Compound; Case; Functional; Remark; Result
a free-standing (011) film of 3 cation layers cut from polar orthorhombic (Pca21) ZrO2; polar axis c, bare, faces named by its polarization as cut; PBEsol on r²SCAN+rVV10 geometries; "not checked against measurements; the film left that phase as it relaxed, and what it became depends on the search"; "excess energy per surface area (mean of both faces, relative to the crystal) 1.339 J/m²; energy relative to the bulk monoclinic (P21/c) phase 1106.3 meV per cation; vacuum level at the polarization's positive face minus that at its negative face -1.23 eV"
vacuum-separated Hf0.5Zr0.5O2 (100) slab containing 7 cation planes and constructed from the tetragonal structure (space group P42/nmc); hkl relative to a 3.6 Å × 3.6 Å × 5.2 Å cell, alternating Hf and Zr cation planes, unpassivated; HSE06 on r²SCAN+rVV10 geometries; "not checked against measurements; the film left that phase as it relaxed, and what it became depends on the search"; "excess energy per surface area (mean of both faces, relative to the crystal) 1.409 J/m²; energy relative to the bulk monoclinic (P21/c) phase 590.3 meV per cation; magnitude of the difference between its faces' vacuum levels 0.00 eV"
a free-standing (111) film of 5 cation layers cut from cubic P-43m HfO2; with 2 × (O replaced by 2 F) on each face per 44 Å² cell; PBEsol on r²SCAN+rVV10 geometries; "not checked against measurements; the film left that phase as it relaxed, and what it became depends on the search"; "excess energy per surface area (mean of both faces, relative to the crystal and free HF and H2O at 0 K) -0.375 J/m²; energy relative to the bulk monoclinic (P21/c) phase and free HF and H2O at 0 K 51.7 meV per cation; magnitude of the difference between its faces' vacuum levels 0.00 eV"